Ru_3 supported on α-cristobalite SiO₂(101) with Si-CH₃ groups at a coverage of 4.9 nm⁻², unreacted with the surface by rev-vdW-DF2 (remark: the same calculation in r2SCAN+rVV10 missed its lab check; rests on an intact structure that is metastable against reacting with the surface; the flat form isn't level) => energy of the heaped or upright form less the flat-lying form -0.83 eV
cluster of 5 W atoms on Ru(0001), unreacted with the surface by r2SCAN+rVV10 (remark: this method missed its lab check) => energy of the heaped or upright form less the flat-lying form 0.92 eV
2-atom ruthenium nucleus on the surface of monolayer WS₂, unreacted with the surface by HSE06+D3(BJ)//r2SCAN+rVV10 (remark: the same calculation in r2SCAN+rVV10 missed its lab check; rests on an intact structure that is metastable against reacting with the surface; the program warned about an electronic state) => energy of the heaped or upright form less the flat-lying form 0.94 eV
Ag_4/TiN(100) (clean surface), unreacted with the surface by RPBE (remark: the same calculation in r2SCAN+rVV10 missed its lab check; a larger cell may hold a lower, longer shape; the program warned about an electronic state) => energy of the heaped or upright form less the flat-lying form 0.25 eV